When the reaction Ta(HCl)NCl3* → TaNCl3* + HCl* on N-terminated ε-TaN(10-11) is calculated with optB88-vdW//rev-vdW-DF2 (remark: the same calculation in rev-vdW-DF2 missed its lab check; the barrier may be far too high, as the path may not begin at the reactant's lowest pose; no saddle, as the path falls straight to the products; a reactant or product has no intact minimum; further bonds break past the saddle), the top of the proposed energy profile, referenced to the adsorbed reactant is 0.58 eV.
When breakdown of CHCOH already adsorbed on rhodium (111) into COH* and CH* is calculated with r2SCAN+rVV10//rev-vdW-DF2 (remark: the same calculation in rev-vdW-DF2 missed its lab check; no saddle, as the path falls straight to the products; the slab's lower magnetic state isn't used), the top of the proposed energy profile, referenced to the adsorbed reactant is 0.40 eV and the highest energy on the proposed pathway, relative to the vapour-phase reactant is -3.42 eV.
We ran rev-vdW-DF2 on the reaction Al(acac)(CH3)2* → Al(acac)(CH3)* + CH3* on Mo(321) (acac: acetylacetonate) (remark: this method missed its lab check; a stray imaginary mode, so a lower structure may lie near; the barrier may be far too high, as the path may not begin at the reactant's lowest pose; no saddle was found on the path) and found that its top of the proposed energy profile, referenced to the adsorbed reactant is 0.67 eV and its highest energy on the proposed pathway, relative to the vapour-phase reactant is -2.92 eV.
We ran optB88-vdW//rev-vdW-DF2 on the reaction Al(Me-amd)(CH3)* → Al(CH3)* + Me-amd* on Ru(10-15) (Me-amd: N,N'-dimethylacetamidinate) (remark: the same calculation in rev-vdW-DF2 missed its lab check; no saddle, as the path falls straight to the products) and found that its top of the proposed energy profile, referenced to the adsorbed reactant is 0.03 eV.